1. TiPt5, (100)-oriented slab, about 10 Å thick: HISS computed band gap 0.00 eV
2. AgAuS2 [C2/m, No. 12], (010) facet, 5.4 Å film: r²SCAN computed band gap 0.00 eV
3. LaBiO4 [C2/c, No. 15]: HSE06 computed band gap 2.67 eV
4. V2Se [P4/nmm, No. 129], 2D form, 2 layers: r2SCAN+D3(BJ) computed band gap 0.00 eV
5. Ta2Co3Sn, (10-10)-oriented slab, about 13 Å thick (on the ordered crystal's own axes), with Ir for the outermost Co: HSE06 computed band gap 0.00 eV
6. LuNi [Pnma, No. 62], (010) facet, 8.0 Å film: HSE06 computed band gap 0.00 eV
7. InGaO2 [R-3m]: r2SCAN+D4 computed band gap 0.00 eV
8. Fe6Ge2P [P-62m, No. 189]: r2SCAN+rVV10 computed band gap 0.00 eV
9. Rh4Zn3Sb [I4/mmm], (100) surface, 4.3 Å film: LDA computed band gap 0.00 eV
10. Y6Al2C [Fm-3m, No. 225]: HSE06 computed band gap 0.00 eV
11. ZrNiGe [P63mc, No. 186], (10-10) facet, 10.6 Å film: r²SCAN computed band gap 0.00 eV
12. Co5Si [P4/mmm, No. 123], (110) facet, 5.4 Å film: HSE06 computed band gap 0.00 eV
13. BaPtAuBi2, (100)-oriented slab, about 10 Å thick (on the ordered crystal's own axes), with Sb for the outermost Bi: HSE12 computed band gap 0.00 eV
14. CsSnS3, (110) film, about 7 Å thick, with Te for the outermost S: HSE06 computed band gap 2.53 eV
15. TiRh8 [I4/mmm]: r2SCAN+SOC computed band gap 0.00 eV
16. ZrOsAs [P-62m, No. 189], (10-10) facet, 5.7 Å film: r²SCAN computed band gap 0.00 eV [measured: bulk ZrOsAs (C22 (Fe2P type), P-62m): band gap 0 eV (a metal, no gap)]
17. Cs2PtF6 [P-3m1, No. 164], (11-20) facet, 9.3 Å film: HSEsol computed band gap 4.37 eV
18. Na2CdSnS4 [I-4]: sX-LDA computed band gap 2.51 eV
19. D024 ZrPt3, (0001) facet, 20.8 Å film: HSE06 computed band gap 0.00 eV
20. BaCaNi4Ge2 [P-6m2, No. 187], (11-20) facet, 6.1 Å film: HSE12s computed band gap 0.00 eV
21. Mg2PtAg3O6 [C2/m], (010) surface, 13.8 Å film: r²SCAN computed band gap 0.00 eV
22. WFe2Al [P4/mmm, No. 123], (110) facet, 12.1 Å film: HSEsol computed band gap 0.00 eV
23. Ti3ZnAl2 [P4/mmm, No. 123], (101) facet, 10.8 Å film: HSE06 computed band gap 0.00 eV
24. Mg2MnGaN4 [Pmn21, No. 31]: WC (remark: doubtful: the gap is so narrow that the bands may be crossed or inverted) computed band gap 0.03 eV
25. Sc4Ag2CuAl [R-3m, No. 166], (11-20) facet, 9.5 Å film: HISS computed band gap 0.00 eV
26. CrRh2, (001) film, about 11 Å thick, with W for the outermost Cr: r²SCAN computed band gap 0.00 eV
27. RbNa4I5 [C2/m], (010) surface, 9.3 Å film: HSE06 computed band gap 4.24 eV
28. LiCdInSe3 [Cm], (010) surface, 4.2 Å film: HSE06 computed band gap 3.13 eV
29. Pt4Pd4Bi [I4/mmm, No. 139], (100) facet, 12.7 Å film: HSE06 computed band gap 0.00 eV
30. Sn2Sb2STe4 [C2/m, No. 12]: HSE06 computed band gap 0.24 eV
31. VSe2 [P-6m2, No. 187], 2D form, 4 layers: r2SCAN+D3(BJ) computed band gap 0.23 eV
32. Hg3BiI3 [Pm, No. 6]: GGA-PBEsol computed band gap 0.00 eV